TiPt2Cu in I4/mmm by GGA-PBEsol -> volume 14.0 Å³ per atom
NbAu4Ag(110) surface in #123, thickness t = 6.1 Å by r2SCAN+SOC -> density of states within about 0.2 eV of the Fermi level 0.601 states/eV per atom
Ni3InN in Pm-3m by rev-vdW-DF2 -> density of states within about 0.4 eV of the Fermi level 0.455 states/eV per atom
L10 VIr in #123, substitutional lead on the iridium site, 1 in every 16 substituted by HSE06 hybrid DFT -> density of states within about 0.4 eV of the Fermi level 0.555 states/eV per atom
NbWCo4 in #164, neutral tungsten-on-niobium antisite defect, 36 atoms/cell by r2SCAN meta-GGA -> mean outward shift of the defect site's first shell of neighbours -0.018 Å, largest shift of a host atom 0.044 Å
V11Co(001) surface in #71, thickness t = 12.3 Å by DFT-LDA (remark: doubtful: it includes the strain energy of another functional's geometry) -> surface energy 3.11 J/m²
SrPtAuSn2 in #129 by r2SCAN meta-GGA -> lattice constant a 4.719 Å, lattice constant c 10.78 Å, density 9.921 g/cm³, mean distance to the nearest neighbour 2.854 Å, shortest distance between two atoms 2.632 Å
Ca3N2(10-11) surface in #164, thickness t = 14.8 Å by DFT-LDA -> electron affinity 1.45 eV